When a Sb substitutional on Ga (Sb_{Ga}) in GaP (gallium phosphide) (ground-state structure at each charge state q) is calculated with HSE06 (remark: not checked against measurements), the CTL (+2/+1) referenced to the valence band edge, cell volume changed hydrostatically by -1.5% is 1.078 eV, the CTL (+2/+1) referenced to the valence band edge, cell volume changed hydrostatically by +1.5% is 1.043 eV, the ε(+2/+1) − E_VBM at -2% biaxial (001) strain is 0.995 eV, the ε(+2/+1) − E_VBM at +2% biaxial (001) strain is 0.888 eV, the (+2/+1) charge transition level above the VBM at -1% strain under uniaxial stress along [110] is 0.996 eV and the (+2/+1) charge transition level above the VBM at +1% strain under uniaxial stress along [110] is 1.003 eV.

We ran harmonic transition-state theory on RPBE//rev-vdW-DF2 on H–I bond scission in adsorbed HI to give adatoms on chlorine-precovered Ir(111) (7.8 Cl atoms/nm²) (simulation cell of 1.03 nm² in the surface plane) (remark: the layer rearranges into a higher form than its reference, and a lower one may exist; the search may have missed a lower arrangement of the layer) and found that its log10 of the reverse rate coefficient in s⁻¹ per surface site at 300 °C, for unit coverages of the reacting species is 5.4.

When a Zn atom (neighbours O at 1.97, 1.98, 1.99, 2.20 and 2.33 Å; nearest metal Ga at 2.90 Å; 4.15 Å from the defect) at an O vacancy with one H 2.5 Å away (charge 0; as H on metal; the missing O was bonded to 2 Ga and 1 Zn; the metals nearest to the vacant site are Ga at 1.7 Å, Ga at 1.8 Å, Zn at 2.4 Å, Ga at 2.9 Å and Ga at 3.1 Å) in amorphous Ga-Zn oxide (Ga:Zn = 5:1) is calculated with LAK on r²SCAN geometries (remark: not checked against measurements; a learned potential made the glass; the isotropic part lacks core polarization; this form is never the stable one in HSE06), the contact hyperfine coupling to the Zn-67 nucleus is 8.8 MHz, the principal value of A(⁶⁷Zn) with the smallest magnitude is 8.0 MHz, the intermediate-magnitude principal component of the zinc-67 hyperfine interaction is 8.2 MHz and the ⁶⁷Zn hyperfine coupling Azz (largest-magnitude principal value) is 10.2 MHz.

We ran r²SCAN ΔSCF on HSE06 geometries on an O atom (bonded to 1 H at 1.02 Å, 1 Si at 1.67 Å and 1 In at 2.20 Å; bonded to the added H; 1.7 Å into the amorphous SiO2 from the interface) at an O vacancy with added H (charge +1; 1.3 Å into the amorphous SiO2 from the interface) in a stack of amorphous SiO2 on amorphous InGaZnO4 (remark: atoms' shifts narrowly missed their lab check; one small model of the interface; includes a wider rearrangement of the stack; atoms move off their sites; the passivant doesn't stay bonded at the defect; a lower structure may be missing; includes this model's interface dipole) and found that its ΔEB(O 1s) referenced to the average line position inside the a-InGaZnO4 layer without the defect is 2.48 eV.

When gaseous HfI (name: hafnium monoiodide) is calculated with G0W0@ωB97X-D3(BJ)//ωB97X-D3(BJ) (remark: not checked against measurements), the binding energy of occupied level 1, counted from the highest, with levels of like energy grouped is 6.8 eV, the binding energy of occupied level 2, counted from the highest, with levels of like energy grouped is 6.9 eV, the binding energy of occupied level 3, counted from the highest, with levels of like energy grouped is 7.5 eV, the binding energy of occupied level 4, counted from the highest, with levels of like energy grouped is 10.2 eV, the binding energy of occupied level 5, counted from the highest, with levels of like energy grouped is 11.4 eV and the binding energy of occupied level 6, counted from the highest, with levels of like energy grouped is 20.8 eV.

When CdSe:Al (wurtzite, P63mc) with Al_Cd on 6.25% of the Cd sublattice, 1.1×10²¹ cm⁻³ (periodic doping, neutral charge state, lattice vectors held at pristine r2SCAN+rVV10 values, SOC off) is calculated with HSE06 on r²SCAN geometries (remark: not checked against measurements; the Fermi level is uncertain), the EF − EC is 1.558 eV.

We ran B3LYP-D4/C-PCM on the second intermediate in the aqueous cleavage of the Si-N bond of SiF2-NH in the ring SiF2NH(SiH2NH)3 (a cluster model of silicon nitride) by water (3 further explicit waters, in pure water, associative path; at this point: adduct) and found that its Si–N_LG distance (LG: leaving group) is 1.744 angstrom, its d(Si–O) of the new bond is 1.675 angstrom and its entering group–reaction centre–leaving group bond angle is 120 deg.

We ran PBEsol on a single Si adatom on the Cu(110) surface (remark: the same calculation in r2SCAN+rVV10 missed its lab check on barriers) and found that its ΔE_hop, easy direction is 0.332 eV, its second-lowest directional hopping barrier for surface diffusion is 1.640 eV and its Ea (exchange mechanism, adatom with surface atom) is 0.321 eV.

We ran PBEsol on r²SCAN geometries on Au migration by the vacancy mechanism in Ni3Si (Pm-3m) (on Ni's site, paired with a vacancy of Ni) (remark: not checked against measurements; an upper bound; activation energies built on it missed their lab check) and found that its migration barrier in all three dimensions is 1.31 eV and its E_saddle,max (solute hops) − E_min (solute–vacancy pair) is 0.67 eV.

We ran r²SCAN molecular dynamics on the recoil ejection of HfF5 from the surface of reconstructed clean monoclinic HfO2(001) after O → 2 F replacement at a density of 8.5 per nm² (outward normal kick, whole HfF5 moiety with shared ligands, anchored by 1 Hf-O, 1 Hf-F and 5 F-Hf bonds, Hf 1.57 Å below the highest atom, 1.06 nm² cell, 0 K) (remark: not checked against measurements; may be off, as the trajectory didn't conserve energy well; a weaker kick sends it skimming sideways, and might free it in the end; the threshold for a recoil of one of its atoms alone could be quite different) and found that its recoil ejection threshold for Hf leaving as HfF4 is 9.29 eV.

When polar orthorhombic (Pca21) HfO2 with La on 12.5% of the cation sites, Si on 6.25% of the cation sites and compensating vacancies on 3.12% of the O sites (stress-free, one quasi-random Hf26La4Si2O62 cell, lowest unconstrained path found for polarization reversal in 32 formula units) is calculated with HSE06 on r²SCAN+rVV10 geometries (remark: not checked against measurements; its saddle is one of uniform reversal), the barrier height for polarization switching is 50.8 meV per formula unit.

When Zn on N's site in Nb4N3 (I4/mmm) (the lowest of the inequivalent sites) is calculated with r2SCAN (remark: not checked against measurements), the solution energy of Zn relative to bulk Zn and N2 is 6.39 eV.

When a Zn atom (bonded to 4 O; 3.82 Å from the defect) at an O vacancy holding one H (charge -1; as H on metal; the missing O was bonded to 2 In, 1 Ga and 1 Zn; nearest metals Zn at 1.9 Å, In at 2.3 Å, In at 2.3 Å, Ga at 2.5 Å and In at 3.4 Å) in amorphous In-Ga-Zn-O (In:Ga:Zn = 1:2:1) is calculated with r2SCAN (remark: not checked against measurements; a learned potential made the glass; it may ionize in a larger cell; metals trap two of the electrons, and in HSE06 such forms are almost never as stable as charge +1; without the cell's charged background, about 0.2 eV higher per unit of positive charge; with the core hole its sign may differ), the Zn 1s binding energy shift in the initial-state approximation, relative to the Zn mean in the pristine film is 0.36 eV and the initial-state ΔBE(Zn 1s) vs. the same atom without the defect is -0.07 eV.

We ran HSE06 on HfO2:Ho (Pca2₁, 18.8% cation-site substitution, 4.69% of O sites vacant for charge balance) (zero external stress, random alloy modelled by one Hf26Ho6O61 SQS) (remark: not checked against measurements; the polar phase is strongly distorted) and found that its mean high-frequency relative permittivity is 4.27.

When wz-AlN with a cation-site Y concentration of 8.33% ((0001) layer under equibiaxial strain of -3%, one Al44Y4N48 special quasi-random cell, domain-wall-free polarity inversion through the h-BN-like layered structure) is calculated with r²SCAN+rVV10, the spontaneous polarization Ps (half the switched charge along c) is 142.5 μC/cm², the mean displacement of the anion sublattice relative to the cation sublattice is 1.282 angstrom and the mean effective charge of an anion over its switching displacement is -2.90 e.

We ran r²SCAN ΔSCF on r²SCAN+rVV10 geometries on an O atom (bonded to N and Si of the surface; accepting an H bond from O) of adsorbed atomic O on β-Si3N4 (0001) facet functionalized with OH at 6.0/nm² and NH at 6.0/nm² (coverage 0.67 × 10¹⁴ cm⁻²) (remark: not checked against measurements; the surface is metastable, as it has a lower form; a bond of the surface opens; less sure, as electrons probably drifted into a level that the hole pulls down) and found that its EB(O 1s) − EB(O 1s of O bonded to 2 H in gas-phase H2O) is -1.34 eV and its screening contribution to the O 1s binding energy shift with respect to O bound to 2 H atoms in gaseous H2O is -3.36 eV.

When a C–C defect pair (C_{N}–C_{N}) in h-boron nitride (at the measured lattice, charge -1, spin 1/2, about C2v symmetry, nucleus: B with 2 N at 1.45 to 1.46 Å and 1 C at 1.48 Å, 1.48 Å from the atom with the most spin, mean of 2 alike) is calculated with HSE06 (remark: in a test radical the isotropic part was over 25% off the all-electron value), the smallest-magnitude ¹¹B A-tensor principal component is -7.05 MHz, the intermediate-magnitude principal value of the ¹¹B hyperfine tensor is -10.4 MHz, the principal ¹¹B hyperfine coupling constant with the largest absolute value is -14.4 MHz and the core spin-polarisation contribution to the ¹¹B Fermi contact term is -2.03 MHz.

When an O atom (neighbours Ga at 1.85 Å (which has 4 O), Ga at 1.99 Å (5 O), In at 2.23 Å (6 O), In at 2.47 Å (5 O); 3.33 Å from the defect) at an O vacancy (charge +2; the missing O was bonded to 2 Ga and 1 Zn; nearest metals Zn at 2.3 Å, Ga at 2.5 Å, Ga at 2.7 Å, In at 3.3 Å and Ga at 3.8 Å) in amorphous InGaZnO4 of low density (5.24 g/cm³) (1 eV broadening, energy scale calibrated to ZnO's measured peak) is calculated with LAK with a full core hole on r²SCAN geometries (remark: such values missed their lab check; a learned potential made the glass; includes a lasting rearrangement of the glass), the O K-edge absorption threshold (taken at a cross-section of 0.25 Mb) is 531.99 eV, the intensity-weighted mean energy of the O K-edge absorption (528–548 eV) is 538.70 eV, the E_peak (O K-edge XAS, peak 1 of 5) is 533.7 eV, the O K-edge absorption peak energy (2nd of 5 peaks) is 534.9 eV, the O K-edge photoabsorption peak location (no. 3 of 5) is 537.2 eV and the O K-edge NEXAFS peak position (4th of 5) is 539.6 eV.

We ran ωB97M-V//ωB97X-D3(BJ) on the gas-phase dissociation PtMe2(PMe3)⁺ → PtMe2⁺ + PMe3 (remark: not checked against measurements) and found that its energy change on dissociation at 0 K is 2.92 eV.

When a Si atom (bonded to 3 N at 1.76 to 2.03 Å; 3.7 Å from the defect's centre; 5.4 Å into the amorphous Si3N4 from the other interface) at an N vacancy (charge -3; 5.8 Å into the amorphous Si3N4 from the interface) in a stack of SiO2 on Si3N4 is calculated with PBEsol ΔSCF on HSE06 geometries (remark: atoms' shifts narrowly missed their lab check; one small model of the interface; atoms move off their sites; a lower structure may be missing; the frozen core made Si's shifts 12% too large in test molecules), the ΔEB(Si 2p) referenced to the average line position inside the a-Si3N4 layer without the defect is -2.65 eV, the initial-state (IS) core-level shift ΔEIS of Si 2p, with the mean binding energy inside the defect-free amorphous Si3N4 taken as zero is -2.51 eV and the final-state shift ΔEFS(Si 2p) vs. the mean line inside a-Si3N4 without the defect is -0.14 eV.

We ran rev-vdW-DF2 on an ordered monolayer of the alcohol C8H18O (R-OH → RO* + H*, R = octyl, H* on a surface anion) on bare rutile SnO2(110) (molecular coverage 3.11 nm⁻², 2 per periodic cell) (remark: this kind of calculation missed its lab check; sensitive to the slab's thickness; such changes were mostly too negative) and found that its work function change upon coating (vacuum level shift, no band bending) is -1.20 eV.

When one N2 molecule in amorphous Ta3N5 network (lowest-energy solute site in one amorphous cell, centred 2.54 Å from the nearest atom of the solute-free host, minimum solute–host separation r(N–Ta) = 2.33 Å) is calculated with PBE0-D3(BJ) on r²SCAN+rVV10 geometries (remark: not checked against measurements; a learned potential made the glass; bonds of the glass change; for the intact gas, which may also react with the glass), the incorporation energy E_inc (free-gas reference, negative means bound) is 0.95 eV.

We ran HSE06 on a Pt substitutional on Sb (Pt_{Sb}) in BiSbTe3 (P2/m) (ordered alloy) (remark: an unsure finite-size correction; spin-orbit coupling matters here, and is left out; less sure for a partly filled d or f shell; this method missed its lab check) and found that its (+/-) transition level above the valence band is 0.34 eV and its (+/-) transition level below the conduction band is 0.29 eV.

We ran r2SCAN on a Sc substitutional on Al (Sc_{Al}) in α-aluminum fluoride (remark: this charge state isn't settled) and found that its shortest Sc–F bond length, q = +1 is 1.89 angstrom and its distance of the Sc atom from the lattice site, charge +1 is 0.29 angstrom.

We ran PBEsol on an α-In2Se3-type single layer of AlInSe2Te whose five atomic planes run Se, Al, Te, In, Se from the bottom up (reversed form (fourfold metal above) on the polar form's lattice, polar form being the one with its fourfold metal below) (remark: not checked against measurements; the gap closes away from the polar form, so it's sensitive to the k-mesh; the polar form is unstable) and found that its energy difference ΔE with respect to the polar phase is -154.60 meV per 5-atom cell.

When a 6-layer stack of WS2 in AbA BcB AbA BcB CaC AbA stacking (sites lettered from the bottom, anions in capitals) is calculated with r²SCAN+rVV10, the lattice const. (fixed to the 1L value) is 3.173 angstrom, the Δφ (electrostatic potential in vacuum, above minus below) is -162.9 mV and the out-of-plane 2D polarization (positive upward) is -1.442 pC/m.

When a vacancy–La defect pair (V_{O}–La_{Hf}) in ordered Hf0.5Zr0.5O2 (Pc) (polar orthorhombic phase, alternating Hf/Zr (001) layers, charge state +1, O site coordinated by 2 Hf (2.04–2.13 Å) and 1 Zr (2.17 Å)) is calculated with r2SCAN, the Bader partial charge q on one oxygen atom lying 2.4 Å from the defect center is -1.32 e, the O Bader charge (mean of 2 atoms, 2.5 Å from defect centre) is -1.35 e, the Bader partial charge q on one oxygen atom lying 2.7 Å from the defect center is -1.30 e, the Bader partial charge q on one oxygen atom lying 2.8 Å from the defect center is -1.32 e, the Bader partial charge q on one oxygen atom lying 2.9 Å from the defect center is -1.34 e and the Bader partial charge q on one hafnium atom lying 3.0 Å from the defect center is 2.60 e.

We ran HSE06 ΔSCF on an O atom (bonded to 3 Al at 1.79 to 1.94 Å; 2.8 Å from the defect's centre; 4.5 Å into the amorphous Al2O3 from the interface) at an O vacancy with added N (charge -1; 2.6 Å into the amorphous Al2O3 from the interface) in a stack of amorphous Al2O3 film on amorphous InGaZnO4 (remark: atoms' shifts narrowly missed their lab check; one small model of the interface; includes a wider rearrangement of the stack) and found that its EB(O 1s, with defect) − EB(O 1s, same atom without defect) is 0.05 eV.

We ran r2SCAN on an O atom (bonded to 2 In and 2 Ga; 3.39 Å from the defect) at interstitial H (charge -1; as a hydroxyl; nearest metals Zn at 2.4 Å, Ga at 2.4 Å, Ga at 2.5 Å, Ga at 2.7 Å and In at 2.9 Å) in amorphous In-Ga-Zn-O (In:Ga:Zn = 3:2:1) (remark: not checked against measurements; a learned potential made the glass; metals trap two of the electrons, and in HSE06 such forms are almost never as stable as charge +1; includes a lasting rearrangement of the glass; without the cell's charged background, about 0.2 eV higher per unit of positive charge; with the core hole its sign may differ) and found that its O 1s binding energy shift in the initial-state approximation, relative to the O mean in the pristine film is -0.17 eV and its initial-state ΔBE(O 1s) vs. the same atom without the defect is -0.02 eV.

We ran r2SCAN on an O vacancy close to the o-HfO2(100)/a-SiO2 heterointerface (0.7 Å inside o-HfO2 from interface #1, site with 2 Hf neighbours) (remark: one site in one model; a lower state of another sort isn't counted; the same calculation in HSE06 missed its lab check) and found that its effective U for charge state +1 is 0.55 eV.

We ran RPBE//rev-vdW-DF2 on H2/Rh(111) precovered with hfac at a density of 1.9 nm⁻² (1.57 nm² cell, hfac: hexafluoroacetylacetonate) (remark: the same calculation in rev-vdW-DF2 missed its lab check on clean surfaces; it may split as it lands; the clean surface's cell may differ in width) and found that its E_ads − E_ads(clean surface), positive if weaker is 0.19 eV.

When an O atom (bonded to 1 Ga and 3 Zn; 2.62 Å from the defect) at an O vacancy holding one H (charge -1; as H on metal; the missing O was bonded to 1 Ga and 3 Zn; nearest metals Zn at 1.7 Å, Ga at 1.9 Å, Zn at 1.9 Å, Zn at 2.0 Å and Zn at 3.5 Å) in gallium zinc oxide (amorphous, 1 Ga per 2 Zn) is calculated with HSE06 on r²SCAN geometries (remark: such values missed their lab check; a learned potential made the glass; it may ionize in a larger cell; metals trap two of the electrons, and in HSE06 such forms are almost never as stable as charge +1; the sign means little, as η is near 1), the C_Q(¹⁷O) is 2.56 MHz.